Calculations on AuCuSn2 [P-3m1] (+3% uniaxial strain along [1-100], other dimensions held) with DFT-PBEsol yield a nearest-neighbor distance averaged over all atoms of 2.685 Å, a minimum first-shell coordination distance d_min of Cu of 2.617 Å and a distance from copper to the furthest atom in its first coordination sphere of 2.764 Å.
Calculations on Cu2ZnSnS4 [I-4] (-3% uniaxial strain along [001], other dimensions held) with DFT-PBEsol yield a nearest-neighbor distance averaged over all atoms of 2.279 Å, a minimum first-shell coordination distance d_min of Sn of 2.424 Å and a distance from tin to the furthest atom in its first coordination sphere of 2.424 Å.
Calculations on a 2D form of GeSc2Se2Te2 with rVV10 yield a nearest-neighbor distance averaged over all atoms of 2.734 Å, a separation of the outermost nuclei along the surface normal of 11.20 Å, a cell length a of 4.022 Å, a unit cell dimension b of 6.947 Å and an average nearest-neighbor distance at the 6-coordinate Sc site of 2.900 Å.
Calculations on SnSSe [P-3m1] (on the lattice of MoSSe) with PBE+D3(BJ) yield a nearest-neighbor distance averaged over all atoms of 2.581 Å and an average nearest-neighbor distance at the 6-coordinate Sn site of 2.757 Å.
With DFT-r2SCAN, we obtain for hafnium telluride (Hf5Te4) [#87] (in the unit cell of Ti5Te4) a nearest-neighbor distance averaged over all atoms of 2.837 Å and a mean first-shell distance ⟨R⟩ for the Hf site of 2.929 Å.
Calculations on a 2D form of NbMoSe2Te2 (biaxially strained in plane by +1.5%) with DFT-PBEsol yield a nearest-neighbor distance averaged over all atoms of 2.622 Å, a separation of the outermost nuclei along the surface normal of 3.922 Å, a minimum first-shell coordination distance d_min of Se of 2.531 Å and a distance from selenium to the furthest atom in its first coordination sphere of 2.627 Å.
Calculations on HfWO5 [Amm2] (on the lattice of TiWO5) with DFT-PBEsol yield a nearest-neighbor distance averaged over all atoms of 1.883 Å and an average nearest-neighbor distance at the 5-coordinate Hf site of 1.960 Å.
With DFT-PBEsol, we obtain for PbNbO3 [Pm-3m] (on the lattice of CaNbO3) a nearest-neighbor distance averaged over all atoms of 2.152 Å and an average nearest-neighbor distance at the 12-coordinate Pb site of 2.811 Å.
Calculations on a sheet of GaS (+1.5% biaxial strain in its plane) with DFT-PBEsol yield a nearest-neighbor distance averaged over all atoms of 2.347 Å, a separation of the outermost nuclei along the surface normal of 4.538 Å, a minimum first-shell coordination distance d_min of Ga of 2.347 Å and a distance from gallium to the furthest atom in its first coordination sphere of 2.428 Å.
With DFT-r2SCAN, we obtain for B5P3Sb2 [#160] (in the unit cell of B5P3As2) a nearest-neighbor distance averaged over all atoms of 1.927 Å and an average nearest-neighbor distance at the 4-coordinate Sb site of 2.108 Å.
Calculations on a 2D form of TaWS2Se2 with DFT-PBEsol yield a nearest-neighbor distance averaged over all atoms of 2.454 Å, a separation of the outermost nuclei along the surface normal of 3.437 Å, a cell length a of 3.296 Å, a unit cell dimension b of 5.704 Å and an average nearest-neighbor distance at the 6-coordinate W site of 2.476 Å.
Calculations on a 2D form of ScSbSe3 with DFT-PBE yield a nearest-neighbor distance averaged over all atoms of 2.739 Å, a separation of the outermost nuclei along the surface normal of 6.561 Å, a cell length a of 3.978 Å and an average nearest-neighbor distance at the 6-coordinate Sc site of 2.756 Å.
With PBE+D3(BJ), we obtain for SbNbAs2Cl2 [#187] (remark: doubtful) a nearest-neighbor distance averaged over all atoms of 2.801 Å, a cell length a of 3.120 Å, a lattice constant c of 14.80 Å and an average nearest-neighbor distance at the 12-coordinate Sb site of 3.094 Å.
With DFT-r2SCAN, we obtain for Ba2AlTaO6 [P4/mmm] (+1.8% shear strain between [100] and [001]) a nearest-neighbor distance averaged over all atoms of 2.130 Å, a minimum first-shell coordination distance d_min of Al of 2.003 Å and a distance from aluminum to the furthest atom in its first coordination sphere of 2.032 Å.
With DFT-PBEsol, we obtain for MoGeSi [#107] (+2.4% (001) biaxial strain, out-of-plane dimension fixed) a nearest-neighbor distance averaged over all atoms of 2.626 Å, a minimum first-shell coordination distance d_min of Ge of 2.607 Å and a distance from germanium to the furthest atom in its first coordination sphere of 2.734 Å.
With DFT-r2SCAN, we obtain for indium gold aluminum arsenide (InAuAlAs3) [#8] (in the unit cell of InGaAlAs3) a nearest-neighbor distance averaged over all atoms of 2.475 Å and an average nearest-neighbor distance at the 4-coordinate Au site of 2.494 Å.
Calculations on ordered Ge0.125Si0.875C [#8] (in the unit cell of SnSi7C8) with DFT-r2SCAN yield a nearest-neighbor distance averaged over all atoms of 1.913 Å and an average nearest-neighbor distance at the 4-coordinate Ge site of 1.980 Å.
Calculations on Sn4SSe2Te [Pm] (on the lattice of Ge4SSe2Te) with rev-vdW-DF2 yield a nearest-neighbor distance averaged over all atoms of 2.717 Å and an average nearest-neighbor distance at the 3-coordinate Sn site of 2.764 Å.
Calculations on scandium gallium nitride (Sc2GaN3) [#71] (in the unit cell of Sc2InN3) with DFT-PBE yield a nearest-neighbor distance averaged over all atoms of 2.276 Å and an average nearest-neighbor distance at the 6-coordinate Ga site of 2.280 Å.
With DFT-PBEsol, we obtain for ScRu intermetallic [#221] (in the unit cell of TiRu) a nearest-neighbor distance averaged over all atoms of 2.637 Å and an average nearest-neighbor distance at the 8-coordinate Sc site of 2.637 Å.
With DFT-PBEsol, we obtain for ordered CoGe0.25Si0.75 [#146] (shear strain of +3.6% between the [0001] and [11-20] directions) a nearest-neighbor distance averaged over all atoms of 2.296 Å, a minimum first-shell coordination distance d_min of Co of 2.281 Å and a distance from cobalt to the furthest atom in its first coordination sphere of 2.811 Å.
With DFT-PBEsol, we obtain for Sc2ZrAs2S2 [#47] (+3% (010) biaxial strain, out-of-plane dimension fixed) a nearest-neighbor distance averaged over all atoms of 2.639 Å, a minimum first-shell coordination distance d_min of As of 2.636 Å and a distance from arsenic to the furthest atom in its first coordination sphere of 2.730 Å.
Calculations on NiAl2 [P21/m] (+2.25% shear strain between [100] and [010]) with DFT-PBE yield a nearest-neighbor distance averaged over all atoms of 2.494 Å, a minimum first-shell coordination distance d_min of Ni of 2.488 Å and a distance from nickel to the furthest atom in its first coordination sphere of 2.952 Å.
With DFT-PBE, we obtain for ordered CdSe0.5S0.5 [#115] (+1.5% (001) biaxial strain, out-of-plane dimension fixed) a nearest-neighbor distance averaged over all atoms of 2.626 Å, a minimum first-shell coordination distance d_min of Se of 2.687 Å and a distance from selenium to the furthest atom in its first coordination sphere of 2.687 Å.
Calculations on Ca3Ag3PSb2 [#174] (in the unit cell of Ca3Ag3PAs2) with DFT-PBEsol yield a nearest-neighbor distance averaged over all atoms of 2.726 Å and an average nearest-neighbor distance at the 9-coordinate Sb site of 2.898 Å.
With DFT-PBE, we obtain for HfN [Fm-3m] (on the lattice of NbN) a nearest-neighbor distance averaged over all atoms of 2.209 Å and an average nearest-neighbor distance at the 6-coordinate Hf site of 2.209 Å.
With DFT-PBE, we obtain for ordered Mg0.2Zn0.8S0.6Se0.4 [#160] (+2.4% uniaxial deformation along [1-100], cell otherwise fixed) a nearest-neighbor distance averaged over all atoms of 2.420 Å, a minimum first-shell coordination distance d_min of S of 2.366 Å and a distance from sulfur to the furthest atom in its first coordination sphere of 2.483 Å.
Calculations on ordered Hf0.75Ti0.25Se2 [#12] (shear strain of +1.5% between the [100] and [010] directions) with r²SCAN+D3(BJ) yield a nearest-neighbor distance averaged over all atoms of 2.623 Å, a minimum first-shell coordination distance d_min of Ti of 2.582 Å and a distance from titanium to the furthest atom in its first coordination sphere of 2.586 Å.
With rVV10, we obtain for h-BN (-2.4% uniaxial deformation along [1-100], cell otherwise fixed) a nearest-neighbor distance averaged over all atoms of 1.428 Å, a minimum first-shell coordination distance d_min of B of 1.428 Å and a distance from boron to the furthest atom in its first coordination sphere of 1.442 Å.
Calculations on InGa3Al2N6 [P3m1] (+2% biaxial strain in the (11-20) plane, other dimensions held) with DFT-PBEsol yield a nearest-neighbor distance averaged over all atoms of 1.963 Å, a minimum first-shell coordination distance d_min of In of 2.089 Å and a distance from indium to the furthest atom in its first coordination sphere of 2.214 Å.
Calculations on Co5AgCu2 intermetallic [#6] (+1.6% (100) biaxial strain, out-of-plane dimension fixed) with DFT-PBE yield a nearest-neighbor distance averaged over all atoms of 2.502 Å, a minimum first-shell coordination distance d_min of Ag of 2.570 Å and a distance from silver to the furthest atom in its first coordination sphere of 2.668 Å.
With DFT-PBEsol, we obtain for tin carbide (Sn6C5) [#12] (shear strain of +6.75% between the [010] and [001] directions) a nearest-neighbor distance averaged over all atoms of 2.330 Å, a minimum first-shell coordination distance d_min of C of 2.316 Å and a distance from carbon to the furthest atom in its first coordination sphere of 2.480 Å.